Calculated properties

DFT (r2SCAN) run on trirubidium phosphate (Rb3PO4) in Pnma finished: volume per atom = 19.1 Å^3/atom